When hexagonal Ga2SeS (space group P-6m2, hexagonal) (-2% strain applied along the [1-100] axis) is calculated with optB88-vdW, the harmonic mean of the directional hole effective masses is 0.301 mₑ.
When tetragonal Ge2CoZnS4 (space group P4/mmm, tetragonal) is calculated with optB86b-vdW (remark: doubtful), the highest spin moment of any atom is 0.748 μ_B.
We ran HSE06@PBE on cubic CaS (calcium sulfide) (space group Fm-3m, cubic) (constrained to the CaSe lattice) and found that its calculated direct band gap is 4.591 eV. Experiment gives unstrained CaS (NaCl structure, Fm-3m) a smallest direct gap of 5.34 eV (2 K, at X).
We ran PBE on hexagonal MnNiGe (space group P63/mmc, hexagonal) (+1.5% strain applied along the [1-100] axis) and found that its a-axis length is 4.125 Å, its lattice constant c is 5.252 Å, its calculated density is 8.082 g cm⁻³, its average distance from each atom to its closest neighbor is 2.450 Å, its d_min(Ge–first shell) is 2.363 Å and its longest center-to-vertex distance in the Ge coordination polyhedron is 2.739 Å. In experiments on unstrained MnNiGe (MnNiGe type, hexagonal, P63/mmc), a = 4.066, c = 5.391 Å.
We ran MACE-MPA-0 (machine-learned potential) on orthorhombic In2GaAl4P7 (space group Imm2, orthorhombic) and found that its formation energy is -0.5 eV/atom.
When cubic V3SbF12 (space group Im-3m, cubic) is calculated with PBE+U, the volume per atom is 17 A^3/atom.
When orthorhombic LiLa4AuO8 (space group Cmmm, orthorhombic) (+4.5% strain applied along the [001] axis) is calculated with PBEsol, the strain-induced change in total energy is 20.99 meV per atom and the uniaxial stress σ (positive in tension) is 10.37 GPa.
When In2Ga2AlP5 (space group F222) is calculated with GFN1-xTB (tight binding), the energy difference ΔE with respect to the Imm2 ordered configuration is -11.59 meV per atom.
When ScInN2 (space group P-3m1) is calculated with GW (G₀W₀@PBEsol), the calculated E_gap is 1.6 eV.
When trigonal TiO2 (titanium dioxide) (space group P3121, trigonal) is calculated with PBEsol, the calculated density is 2.244 g cm⁻³, the average distance from each atom to its closest neighbor is 1.808 Å, the a-axis length is 5.712 Å, the lattice constant c is 6.273 Å and the average distance from the Ti site to its 4 nearest neighbors is 1.808 Å. In the lab, TiO2 (rutile, P42/mnm) shows a density of 4.1 g/cm³ (powder).
When RuCo3Si8 (space group R-3m) (at 8 GPa) is calculated with r²SCAN, the volume per atom is 13 A^3/atom.
When LiAlW2O8 (space group P2) (-2.25% biaxial strain in the (100) plane) is calculated with PBE, the strain-induced change in total energy is 10.11 meV per atom and the average in-plane normal stress (+ tensile, − compressive) is -6.585 GPa.